Computed values

formula, space group, system, experiment, functional, remark, result
La1 Rh5 Si2, No. 71, (100) surface plane, -, DFT-r2SCAN, -, WF 4.21 eV
Al2 Mn1, No. 139, -, -, DFT-r2SCAN, -, mean atomic volume 14.1 Å³/atom
Bi1 Mg1 Pt1, No. 216, (110) surface plane, -, DFT-r2SCAN, -, WF 4.28 eV
Al1 Au1 Mg2 S4, No. 121, -, -, DFT-HSE06, -, magnetization M 0.00 Bohr magnetons per atom
Ag2 Hg1 Si1 Te4, No. 82, (101) surface plane, -, r2SCAN+rVV10, -, surface energy γ 0.34 J m-2
In23 Ni1 Sc8, No. 123, -, -, DFT-r2SCAN, -, E_f -0.39 eV atom⁻¹
O3 Si1 Sn1, No. 13, -, -, DFT-r2SCAN, -, mean atomic volume 14.9 Å³/atom
Al1 Bi1 Cd1 Te1, No. 160, -, -, DFT-r2SCAN, no self-trapped carrier was found, self-trapping energy for holes 0.00 eV
rock-salt InN, Fm-3m, -, "InN (P63mc): band gap 0.7 eV (300 K, direct)", DFT-HSE06, -, calculated energy gap 1.06 eV
zirconium digermanide, No. 63, (001) surface plane, -, DFT-r2SCAN, -, surface energy γ 1.21 J m-2
indium trifluoride, No. 167, -, "density 4.39 g/cm³ (hexagonal, 298 K), cohesive energy 4.31 eV per atom (heats of formation)", DFT-r2SCAN, -, theoretical density 4.83 g cm⁻³; energy relative to competing phases -919 meV atom⁻¹; cohesive energy per atom 4.06 eV atom⁻¹
ordered Hf0.75Zr0.25N, No. 187, -, -, DFT-r2SCAN, -, modulus of rigidity 190 GPa; Young's modulus 461 GPa